Calculated properties

We ran PET-OMat-S (machine-learned potential) on a neutral silicon-site vacancy in Ba5InSi2 (I4/mcm) (vs. pure elements, 32 atoms/cell) and found that its energy of formation is 1.1 eV.

We ran WC on the (11-20) surface plane of RuCoNi2 (P-6m2) (6.4 Å thick) (remark: doubtful: it includes the strain energy of another functional's geometry) and found that its surface energy is 3.0 J/m2.

When neutral interstitial phosphorus in Ga4Al2PAs5 (P1) (vs. pure elements, 24 atoms/cell) is calculated with r²SCAN+rVV10 (remark: doubtful: it includes the strain energy of another functional's geometry), the energy of formation is 3.2 eV.

We ran MACE-MPA-0 (machine-learned potential) on the (11-20) surface plane of Ga5N2As2Sb (R3m) (5.6 Å thick) and found that its surface energy is 0.3 J/m2.

We ran PET-MAD-S 1.6 (machine-learned potential) on the (11-20) surface plane of MgCdZn2Te4 (P3m1) (6.6 Å thick) and found that its surface energy is 0.3 J/m2.

We ran PET-OMat-S (machine-learned potential) on HfSb3 (Cmcm) and found that its Debye temperature (elastic) is 220.6 K.

When Y2CoAg (P4/mmm) is calculated with MACE-MPA-0 (machine-learned potential), the volume per atom is 22 Å^3/atom.

We ran LDA on the (101) surface plane of PtAu5Ag4 (P4/mmm) (11.3 Å thick) (remark: doubtful: it includes the strain energy of another functional's geometry) and found that its surface energy is 1.8 J/m2.

When the (001) surface plane of Pt2Cu (Cmcm) (3.9 Å thick) is calculated with rMS-RPBEl (remark: doubtful: it includes the strain energy of another functional's geometry), the surface energy is 2.0 J/m2.

When Fe2RhPd9 (P4/mmm) is calculated with r²SCAN, the length of lattice vector a is 3.868 Å and the c-axis lattice parameter is 11.64 Å.

When S substituting for As (site 1 of 2) in Y4As3Sb (Cmmm) (1 in 12) is calculated with PBEsol, the near-Fermi-level density of states (DOS, window half-width ≈ 0.4 eV) is 0.156 states/eV per atom.

When Cl substituting for O (6-fold site) in Ba2Lu2O5 (P4/mmm) (1 in 20) is calculated with r²SCAN (remark: doubtful), the cell spin magnetic moment is 0.111 μB and the highest spin moment of any atom is 0.005 μB.

We ran r²SCAN on a neutral Zr vacancy in Zr2TaGe2 (P4/mbm) (40-atom cell) and found that its average outward displacement of the defect's nearest neighbors is -0.090 Å and its largest host-atom relaxation distance is 0.199 Å.

When Cl substituting for Se (site 3 of 3) in Zn8Se3Te5 (P3m1) (1 in 9) is calculated with HSE06, the theoretical widest DOS gap near the Fermi level EF is 0.884 eV and the theoretical energy gap between occupied and unoccupied states is 0.000 eV.

When Pd2P (Fm-3m) is calculated with HSE06 (remark: doubtful: it includes the strain energy of another functional's geometry), the ΔEf is -0.5 eV atom⁻¹.

We ran r²SCAN+SOC on the (010) surface plane of Hf3WC4 (C2/m) (4.8 Å thick) (remark: doubtful: it includes the strain energy of another functional's geometry) and found that its surface energy is 3.5 J/m2.

When aluminum at the zinc position (site 6 of 8) in Zn8S3Te5 (Pm) (substituted fraction x = 1/16) is calculated with HSE06, the theoretical widest DOS gap near the Fermi level EF is 1.455 eV and the theoretical energy gap between occupied and unoccupied states is 0.000 eV.

We ran SevenNet-0 (machine-learned potential) on Mg4ZnNi3O8 (P-6m2) (remark: doubtful: the cell and its end members may not have kept one structure) and found that its enthalpy of mixing ΔH_mix from the P3m1 end members MgZnO2 and MgNiO2 is 9.622 meV/atom.

When the (100) surface plane of Mg2LaZn4 (I4/mmm) (6.9 Å thick) is calculated with HSE06, the work function is 4.0 eV.

We ran r²SCAN on neutral interstitial silver in Ag2CuSnSe4 (I-4) (32 atoms/cell) and found that its near-Fermi-level density of states (DOS, window half-width ≈ 0.4 eV) is 0.481 states/eV per atom.

When a (100) film of Y2RhSi2 (about 13 Å thick (on the ordered crystal's own axes), with Sc for the outermost Y) is calculated with N12, the work function is 3.5 eV.

We ran r²SCAN+D3(BJ) on bromine at the tellurium position in W2Mo2S7Te (Pm) (substituted fraction x = 1/4) and found that its length of lattice vector a is 5.534 Å, its b lattice parameter is 3.207 Å, its c-axis lattice parameter is 12.68 Å, its average nearest-neighbor distance at the 3-coordinate dopant site is 2.619 Å and its atomic volume change ΔΩ/Ω0 is -0.963 %.

We ran r²SCAN on Ga6SbAs5 (P31m) and found that its ΔEf is -0.4 eV atom⁻¹.

When the (010) surface plane of Al5P4As (Cm) (7.8 Å thick) is calculated with PBEsol, the E_vac − E_VBM is 5.7 eV.